Crystal & Case & Theory & Remark & Upper-limit estimate of log10(k$_{∞}$ / s⁻¹) at T = 200 °C & Upper-limit estimate of log10(k$_{∞}$ / s⁻¹) at T = 300 °C & Upper-limit estimate of log10(k$_{∞}$ / s⁻¹) at T = 400 °C \\
\hline
the gas-phase reaction [GaH2(vinyl)]2 → 2 GaH2(vinyl) & - & a collision-limit estimate on CCSD(T)//PBE0-D3(BJ) & not checked against measurements & 9.0 & 10.8 & 12.1 \\
the gas-phase reaction ZnCl2(thf) → ZnCl2 + THF & thf: tetrahydrofuran & a collision-limit estimate on r2SCAN-D4//PBE0-D3(BJ) & not checked against measurements & 9.0 & 10.4 & 11.5 \\
gas-phase reaction SnHBr3 → SnBr3 + H & - & a collision-limit estimate on ωB97M-V//PBE0-D3(BJ) & not checked against measurements & -14.2 & -8.8 & -5.0 \\
gas-phase reaction Al(NMe2)(OiPr)2 → Al(NMe2)(OiPr) + OiPr & - & a collision-limit estimate on CCSD(T)//PBE0-D3(BJ) & not checked against measurements & -34.0 & -24.5 & -17.8 \\
the gas-phase reaction Ru(EtCp)Me(CO)2 → RuMe(CO)2 + EtCp & - & a collision-limit estimate on ωB97M-V//PBE0-D3(BJ) & not checked against measurements; unsure, as CCSD(T) disagrees & -23.8 & -15.9 & -10.3 \\
gas-phase reaction CrCp(CO)2(NO) → CrCp(CO)(NO) + CO & - & a collision-limit estimate on CCSD(T)//PBE0-D3(BJ) & not checked against measurements; a ground state's spin is unsure; a large T1 diagnostic & 0.2 & 3.5 & 5.8 \\
gas-phase reaction Si(OEt)4 → Si(OEt)3 + OEt & - & a collision-limit estimate on PBE0-D3(BJ) & not checked against measurements & -32.1 & -22.7 & -16.1 \\
gas-phase reaction [Y(OSiMe3)3]2 → 2 Y(OSiMe3)3 & - & a collision-limit estimate on ωB97M-V//PBE0-D3(BJ) & not checked against measurements & -8.0 & -1.9 & 2.3 \\
gas-phase reaction ScCp2(SH) → ScCp2 + SH & - & a collision-limit estimate on ωB97M(2)//PBE0-D3(BJ) & not checked against measurements & -24.5 & -17.1 & -11.9 \\
gas-phase reaction InCl(NH2)2 → In(NH2)2 + Cl & - & a collision-limit estimate on CCSD(T)//PBE0-D3(BJ) & not checked against measurements & -26.3 & -18.8 & -13.5 \\
gas-phase reaction Ge(nPr)Cl3 → GeCl3 + nPr & - & a collision-limit estimate on r2SCAN-D4//PBE0-D3(BJ) & not checked against measurements & -11.8 & -6.2 & -2.3 \\
the gas-phase reaction ZrCl3(iPr-amd) → ZrCl3 + iPr-amd & iPr-amd: N,N'-diisopropylacetamidinato & a collision-limit estimate on ωB97M-V//PBE0-D3(BJ) & not checked against measurements & -31.0 & -22.1 & -15.8 \\
gas-phase reaction SeCl(NHMe) → SeCl + NHMe & - & a collision-limit estimate on ωB97M-V//PBE0-D3(BJ) & not checked against measurements & -8.7 & -4.0 & -0.8 \\
gas-phase reaction HfF(NMe2)3 → Hf(NMe2)3 + F & - & a collision-limit estimate on r2SCAN-D4//PBE0-D3(BJ) & not checked against measurements & -57.4 & -44.4 & -35.2 \\
gas-phase reaction V(iPr)Cl3 → VCl3 + iPr & - & a collision-limit estimate on r2SCAN-D4//PBE0-D3(BJ) & not checked against measurements & 0.6 & 3.8 & 6.1 \\
gas-phase reaction BH2(OtBu) → BH(OtBu) + H & - & a collision-limit estimate on PBE0-D3(BJ) & not checked against measurements & -28.6 & -20.7 & -15.1 \\
the gas-phase reaction Si(iBu)F3 → SiF3 + iBu & - & a collision-limit estimate on CCSD(T)//PBE0-D3(BJ) & not checked against measurements & -25.7 & -17.8 & -12.2 \\
gas-phase reaction YCp2(NCO) → YCp2 + NCO & - & a collision-limit estimate on PBE0-D3(BJ) & not checked against measurements & -39.7 & -29.6 & -22.5 \\
gas-phase reaction Co(CO)2(NO)(NCMe) → Co(CO)2(NO) + MeCN & NCMe: acetonitrile & a collision-limit estimate on r2SCAN-D4//PBE0-D3(BJ) & not checked against measurements; the program warned about an electronic state & 4.8 & 7.1 & 8.7 \\
the gas-phase reaction Ru(dmae)2 → Ru(dmae) + dmae & dmae: 2-dimethylaminoethoxo & a collision-limit estimate on ωB97M-V//PBE0-D3(BJ) & not checked against measurements; a ground state's spin is unsure & -33.8 & -24.1 & -17.3 \\
gas-phase reaction Sc(SMe)3 → Sc(SMe)2 + SMe & - & a collision-limit estimate on r2SCAN-D4//PBE0-D3(BJ) & not checked against measurements & -21.7 & -14.7 & -9.7 \\
gas-phase reaction HfH(OMe)3 → Hf(OMe)3 + H & - & a collision-limit estimate on r2SCAN-D4//PBE0-D3(BJ) & not checked against measurements & -17.1 & -10.9 & -6.6 \\
gas-phase reaction P(nPr)3 → P(nPr)2 + nPr & - & a collision-limit estimate on PBE0-D3(BJ) & not checked against measurements & -10.8 & -5.3 & -1.4 \\
gas-phase reaction SnMe(OMe)3 → SnMe(OMe)2 + OMe & - & a collision-limit estimate on r2SCAN-D4//PBE0-D3(BJ) & not checked against measurements & -12.2 & -6.6 & -2.7 \\
gas-phase reaction HfCl3(Me-amd) → HfCl3 + Me-amd & Me-amd: N,N'-dimethylacetamidinato & a collision-limit estimate on ωB97M(2)//PBE0-D3(BJ) & not checked against measurements & -36.8 & -27.1 & -20.3 \\
gas-phase reaction [Sn(OH)4]2 → 2 Sn(OH)4 & - & a collision-limit estimate on PBE0-D3(BJ) & not checked against measurements & 7.5 & 9.8 & 11.4 \\
gas-phase reaction SeH(NCO) → SeH + NCO & - & a collision-limit estimate on PBE0-D3(BJ) & not checked against measurements & -10.5 & -5.8 & -2.4 \\
gas-phase reaction BiH2(NiPr2) → BiH2 + NiPr2 & - & a collision-limit estimate on r2SCAN-D4//PBE0-D3(BJ) & not checked against measurements & 4.4 & 6.8 & 8.6 \\
gas-phase reaction AlH3(CO) → AlH3 + CO & - & a collision-limit estimate on r2SCAN-D4//PBE0-D3(BJ) & not checked against measurements & 9.6 & 10.7 & 11.5 \\
gas-phase reaction Sc(OEt)3 → Sc(OEt)2 + OEt & - & a collision-limit estimate on ωB97M(2)//PBE0-D3(BJ) & not checked against measurements & -33.1 & -24.1 & -17.7 \\
gas-phase reaction BaCp2 → BaCp + Cp & - & a collision-limit estimate on r2SCAN-D4//PBE0-D3(BJ) & not checked against measurements & -21.6 & -14.7 & -9.8 \\
the gas-phase reaction Sb(CF3)Cl2 → SbCl2 + CF3 & - & a collision-limit estimate on PBE0-D3(BJ) & not checked against measurements & -3.7 & 0.2 & 3.0 \\